Calculations on GeO2 (ATS topology) at T = 305 K and p = 8 bar (CF4 alone) with VASP (rev-vdW-DF2) yield a barrier for diffusion through the framework of 2.53 RT. With VASP (PBE-TS), we obtain for the AlPO4 cancrinite framework at a temperature of 440 K and a pressure of 3 bar (SF6 alone) a barrier for diffusion through the framework of 1.05 RT. Calculations on SiO2 with the LAU topology at 335 K and 0.8 bar (Xe alone) with VASP (rev-vdW-DF2) yield a barrier for diffusion through the framework of 10.6 RT and a log10 of the Henry's law constant in mmol/(g bar) of 1.54.